Computed values

Formula & Space group & Case & Functional & Result \\
\hline
TaZrSe$_4$ & C2/c, #15 & - & PBE+D3(BJ) & lattice parameter a 12.15 Å; b 7.175 Å; unit-cell parameter c 6.179 Å; angle between the a and c axes of the conventional cell 90.28 degrees \\
Mg2Cd3SeTe4 & Cm & - & DFT-PBE & lattice parameter a 23.79 Å; b 4.581 Å; unit-cell parameter c 6.431 Å; D$_{calc}$ 4.800 g/cm^3; mean nearest-neighbour (NN) spacing 2.758 Å; angle between the a and c axes of the conventional cell 105.7 degrees \\
ordered In$_{0.375}$Al$_{0.625}$N & Pm, #6 & titanium replacing indium (Ti$_\text{In}$) (site 1 of 3), substituted fraction x = 1/6 & DFT-r2SCAN & lattice parameter a 5.690 Å; b 3.235 Å; unit-cell parameter c 10.50 Å; average distance from the impurity site to the 4 nearest atoms 2.016 Å; ΔV$_{atom}$/V$_{atom}$ -1.123 % \\
ordered Ta$_{0.5}$Nb$_{0.5}$VO$_5$ & P4, #75 & - & DFT-PBEsol & lattice parameter a 6.793 Å; unit-cell parameter c 4.002 Å \\
ordered Nb$_{0.5}$Ta$_{0.5}$C & P4/mmm, #123 & lead replacing tantalum (Pb$_\text{Ta}$), substituted fraction x = 1/8 & DFT-PBE & lattice parameter a 3.198 Å; unit-cell parameter c 4.523 Å; average distance from the impurity site to the 6 nearest atoms 2.358 Å; ΔV$_{atom}$/V$_{atom}$ 2.844 % \\
Mo2SSeTe2 & Cm & - & rVV10 & lattice parameter a 27.71 Å; b 3.440 Å; unit-cell parameter c 5.938 Å \\
Na2CO3 & C2/m & B substituting for C, 1 in 8 & DFT-PBE & lattice parameter a 8.980 Å; b 5.352 Å; unit-cell parameter c 6.158 Å; average distance from the impurity site to the 3 nearest atoms 1.368 Å; ΔV$_{atom}$/V$_{atom}$ 0.546 % \\
LaYNb$_2$O$_8$ & C2, #5 & hydrogen replacing oxygen (H$_\text{O}$) (site 1 of 4), x_H = 6.25% & DFT-PBEsol & lattice parameter a 7.074 Å; b 11.15 Å; unit-cell parameter c 5.074 Å; mean distance between the dopant and the closest atom 1.899 Å; ΔV$_{atom}$/V$_{atom}$ -0.386 % \\